Simulation summary

[r2SCAN] IrTi7 (No. 10): volume = 16 Å³ per atom
[PBEsol] Bi2Si3O9 (P63/m), -0.75% biaxial strain in the (10-10) plane: volume = 14 Å³ per atom
[r2SCAN] Ir12Co2Ni (No. 87) (remark: doubtful): volume = 14 Å³ per atom
[PET-OMat-S+D3(BJ) (machine-learned potential)] silicon ditelluride (No. 140): volume = 34 Å³ per atom
[PBEsol] Sc5RhNi4 (No. 123): volume = 15 Å³ per atom
[SCAN] scheelite-type calcium selenate: volume = 12 Å³ per atom
[MS1] Ga2Al4AsBi5 (No. 156), +2% biaxial strain in the (11-20) plane: volume = 31 Å³ per atom
[PBEsol] VWAl (No. 156): volume = 15 Å³ per atom